DFT results

When HfNbSi2 [P21/m] is calculated with DFT (r2SCAN), the calculated bandgap is 0.00 eV. We ran DFT (r2SCAN) on Ca2Au2O3 [Cmme] and found that its calculated bandgap is 0.96 eV. We ran DFT (r2SCAN) on Cu3HfO5 [P21] and found that its calculated bandgap is 0.56 eV. When CaPtH6 [P63mc] is calculated with DFT (r2SCAN), the calculated bandgap is 4.29 eV.